DFT results

Br–Rb pair (neutral atoms, isolated), zero of energy at infinitely separated atoms, lowest electronic state obtained by scalar-relativistic Hartree-Fock (remark: not checked against measurements) → interaction potential at an internuclear distance of 2.2 Å 0.737 eV, interaction potential at an internuclear distance of 2.4 Å -1.358 eV
S–Mo pair (neutral atoms, isolated), zero of energy at infinitely separated atoms, lowest electronic state obtained by scalar-relativistic Hartree-Fock (remark: not checked against measurements) → interaction potential at an internuclear distance of 0.2 Å 12046.7 eV, interaction potential at an internuclear distance of 0.25 Å 7375.3 eV, interaction potential at an internuclear distance of 0.3 Å 4843.7 eV, interaction potential at an internuclear distance of 0.35 Å 3377.0 eV, interaction potential at an internuclear distance of 0.4 Å 2407.9 eV, interaction potential at an internuclear distance of 0.45 Å 1714.5 eV
V–Pt pair (neutral atoms, isolated), zero of energy at infinitely separated atoms, lowest electronic state obtained by scalar-relativistic CCSD(T) (remark: not checked against measurements; lacks spin-orbit coupling, which matters here; less sure, as one determinant describes the pair poorly) → interaction potential at an internuclear distance of 1.8 Å -2.087 eV
Ga–Lu pair (neutral atoms, isolated), zero of energy at infinitely separated atoms, lowest electronic state obtained by scalar-relativistic MP2 (remark: not checked against measurements; less sure, as one determinant describes the pair poorly) → interaction potential at an internuclear distance of 1.8 Å 5.498 eV
Fe–Hg pair (neutral atoms, isolated), zero of energy at infinitely separated atoms, lowest electronic state obtained by scalar-relativistic LDA (remark: not checked against measurements) → interaction potential at an internuclear distance of 2.4 Å -0.540 eV, interaction potential at an internuclear distance of 2.6 Å -0.627 eV
Kr–Os pair (neutral atoms, isolated), zero of energy at infinitely separated atoms, lowest electronic state obtained by scalar-relativistic CCSD(T) (remark: not checked against measurements; lacks spin-orbit coupling, which matters here; less sure, as one determinant describes the pair poorly) → interaction potential at an internuclear distance of 2 Å 3.701 eV
an isolated pair of neutral Ag and I atoms, lowest electronic state found, relative to the separate atoms by scalar-relativistic PBE0 (remark: not checked against measurements) → interaction potential at an internuclear distance of 0.8 Å 698.5 eV, interaction potential at an internuclear distance of 0.9 Å 445.8 eV, interaction potential at an internuclear distance of 1 Å 282.7 eV, interaction potential at an internuclear distance of 1.1 Å 178.6 eV, interaction potential at an internuclear distance of 1.2 Å 113.2 eV, interaction potential at an internuclear distance of 1.3 Å 72.12 eV
Fe–Sr pair (neutral atoms, isolated), zero of energy at infinitely separated atoms, lowest electronic state obtained by scalar-relativistic Hartree-Fock (remark: not checked against measurements) → interaction potential at an internuclear distance of 2 Å 5.338 eV, interaction potential at an internuclear distance of 2.2 Å 3.559 eV, interaction potential at an internuclear distance of 2.4 Å 2.353 eV
Rb–In pair (neutral atoms, isolated), zero of energy at infinitely separated atoms, lowest electronic state obtained by scalar-relativistic LDA (remark: not checked against measurements) → interaction potential at an internuclear distance of 1.3 Å 64.48 eV, interaction potential at an internuclear distance of 1.4 Å 44.54 eV, interaction potential at an internuclear distance of 1.5 Å 30.97 eV, interaction potential at an internuclear distance of 1.6 Å 21.64 eV, interaction potential at an internuclear distance of 1.8 Å 10.69 eV, interaction potential at an internuclear distance of 2 Å 5.272 eV
Xe–Bi pair (neutral atoms, isolated), zero of energy at infinitely separated atoms, lowest electronic state obtained by scalar-relativistic CCSD(T) (remark: not checked against measurements; lacks spin-orbit coupling, which matters here) → interaction potential at an internuclear distance of 1.2 Å 179.4 eV, interaction potential at an internuclear distance of 1.3 Å 123.3 eV, interaction potential at an internuclear distance of 1.4 Å 86.25 eV, interaction potential at an internuclear distance of 1.5 Å 61.10 eV, interaction potential at an internuclear distance of 1.6 Å 43.63 eV, interaction potential at an internuclear distance of 1.8 Å 22.50 eV
Sc–Ti pair (neutral atoms, isolated), zero of energy at infinitely separated atoms, lowest electronic state obtained by scalar-relativistic ωB97M-V (remark: not checked against measurements) → interaction potential at an internuclear distance of 1.1 Å 46.36 eV, interaction potential at an internuclear distance of 1.2 Å 29.45 eV, interaction potential at an internuclear distance of 1.3 Å 18.26 eV, interaction potential at an internuclear distance of 1.4 Å 10.97 eV, interaction potential at an internuclear distance of 1.5 Å 6.320 eV, interaction potential at an internuclear distance of 1.6 Å 3.489 eV
an isolated pair of neutral Ne and Ru atoms, lowest electronic state found, relative to the separate atoms by scalar-relativistic r²SCAN (remark: not checked against measurements) → interaction potential at an internuclear distance of 1.8 Å 2.572 eV, interaction potential at an internuclear distance of 2 Å 1.161 eV, interaction potential at an internuclear distance of 2.2 Å 0.550 eV, interaction potential at an internuclear distance of 2.4 Å 0.269 eV, interaction potential at an internuclear distance of 2.6 Å 0.132 eV, interaction potential at an internuclear distance of 2.8 Å 0.062 eV
Mn–Hf pair (neutral atoms, isolated), zero of energy at infinitely separated atoms, lowest electronic state obtained by scalar-relativistic Hartree-Fock (remark: not checked against measurements) → interaction potential at an internuclear distance of 0.7 Å 658.9 eV, interaction potential at an internuclear distance of 0.8 Å 369.2 eV, interaction potential at an internuclear distance of 0.9 Å 213.4 eV
V–Ag pair (neutral atoms, isolated), zero of energy at infinitely separated atoms, lowest electronic state obtained by scalar-relativistic PBE0 (remark: not checked against measurements) → interaction potential at an internuclear distance of 1.2 Å 51.96 eV, interaction potential at an internuclear distance of 1.3 Å 33.95 eV, interaction potential at an internuclear distance of 1.4 Å 22.07 eV, interaction potential at an internuclear distance of 1.5 Å 14.26 eV, interaction potential at an internuclear distance of 1.6 Å 9.156 eV, interaction potential at an internuclear distance of 1.8 Å 3.413 eV
He–B pair (neutral atoms, isolated), zero of energy at infinitely separated atoms, lowest electronic state obtained by scalar-relativistic ωB97M-V (remark: not checked against measurements) → interaction potential at an internuclear distance of 0.6 Å 24.14 eV, interaction potential at an internuclear distance of 0.7 Å 14.08 eV, interaction potential at an internuclear distance of 0.8 Å 8.598 eV, interaction potential at an internuclear distance of 0.9 Å 5.583 eV, interaction potential at an internuclear distance of 1 Å 3.876 eV, interaction potential at an internuclear distance of 1.1 Å 2.851 eV
As–Te pair (neutral atoms, isolated), zero of energy at infinitely separated atoms, lowest electronic state obtained by scalar-relativistic PBE0 (remark: not checked against measurements; the basis may hold a barely bound electron too tightly) → interaction potential at an internuclear distance of 0.4 Å 4873.0 eV